Computed values

bcc plutonium was studied in LDA (remark: not the ground state), where its electronic DOS in a window of about ±0.2 eV centered on the Fermi energy equals 5.763 states/eV per atom, its mean carrier speed at the Fermi energy equals 1.544 10⁵ m/s, its DOS spin polarization near EF equals 77.75 % and its maximum spin magnetic moment on a single atom equals 4.494 μ_B.
PbCd2SSe2 (#44) was studied in r2SCAN, where its mean atomic volume equals 31.0 Å³/atom.
PS2 (#12) was studied in r²SCAN+D3(BJ), where its harmonic mean of the directional hole effective masses equals 0.331 m0.
Ce2GeCl2 (#164) (at 8 GPa) was studied in rev-vdW-DF2, where its unit-cell parameter a equals 4.188 angstrom, its c equals 7.760 angstrom, its volumetric mass density equals 5.971 g cm⁻³, its average nearest-neighbor distance ⟨dNN⟩ equals 2.798 angstrom, its distance from germanium to the closest atom in its first coordination shell equals 2.899 angstrom and its longest center-to-vertex distance in the Ge coordination polyhedron equals 2.899 angstrom.
Cr2Fe3Sn3 (#47) was studied in PBEsol, where its electronic DOS in a window of about ±0.2 eV centered on the Fermi energy equals 0.917 states/eV per atom, its DOS spin polarization near EF equals -29.01 % and its maximum spin magnetic moment on a single atom equals 2.223 μ_B.
Within MACE-MPA-0 (machine-learned potential), BaAl2In2O7 (#176) (at 4.5 GPa) is found to have an elastic constant C44 of 56.00 GPa, a Poisson's ratio from the Hill-averaged bulk and shear moduli of 0.321, a speed of sound (longitudinal, polycrystalline) of 6.435 km s⁻¹, a transverse elastic wave velocity in the polycrystal of 3.307 km s⁻¹ and a Debye temperature from elastic constants of 457.7 K.
Within MACE-MPA-0+D3(BJ) (machine-learned potential), HfTiNi2Si2 (#160) is found to have an elastic constant C44 of 74.97 GPa, a Poisson's ratio from the Hill-averaged bulk and shear moduli of 0.298, a speed of sound (longitudinal, polycrystalline) of 6.037 km s⁻¹, a transverse elastic wave velocity in the polycrystal of 3.235 km s⁻¹ and a Debye temperature from elastic constants of 438.6 K.
Within LDA, Lu2AlSi2 (#71) is found to have a calculated band gap Eg of 0.00 eV.